{"formula": "FeO6RuSr2", "sg": "#139", "xc": "PBE+U", "V/N [Å³ per atom]": 12.4}
{"formula": "B1 LaS", "xc": "rev-vdW-DF2", "density of states N(E) averaged over approximately EF ± 0.2 eV [states/eV per atom]": 0.595, "mean Fermi speed [10⁵ m/s]": 6.692, "polarization-averaged intraband plasma energy [eV]": 5.645, "bulk resistivity × MFP, directional mean [10⁻¹⁶ Ω m²]": 11.28}
{"formula": "ordered Hf0.5Ti0.5Si2", "sg": "#38", "case": "uniaxial strain ∥ [001]: -1.5%, transverse dimensions constant", "xc": "PET-MAD-S 1.6 (machine-learned potential)", "strain energy Es [meV/atom]": 2.137, "uniaxial stress (tension positive) [GPa]": -3.096}
{"formula": "La2O6ScTi", "sg": "#123", "xc": "LAK", "computed electronic band gap [eV]": 0.00}